First-principles data

BaCaCdAg [Amm2] by DFT-PBEsol → mean atomic volume 32.1 Å³/atom
SrBaAs$_2$ [P-6m2] by DFT (LDA) → mean atomic volume 31.7 Å³/atom
BaSiTeO$_6$ [P-6c2] by DFT-PBEsol → mean atomic volume 13.9 Å³/atom
InTi$_2$ [Cmcm], (001) in-plane biaxial strain of -2.25% by DFT-PBEsol → mean atomic volume 17.3 Å³/atom
CaSbO$_2$Cl [P2$_1$/m] by DFT-PBEsol → mean atomic volume 18.7 Å³/atom
AlGaZnS$_2$O$_2$ [C2], (001) in-plane biaxial strain of +1% by B1WC → mean atomic volume 16.3 Å³/atom
MgZn2SSe2 [Imm2] by PET-OMat-S+D3(BJ) (machine-learned potential) → mean atomic volume 22.5 Å³/atom
Al$_4$PtAg$_5$La$_2$ [Cmmm] by DFT-r2SCAN → mean atomic volume 20.0 Å³/atom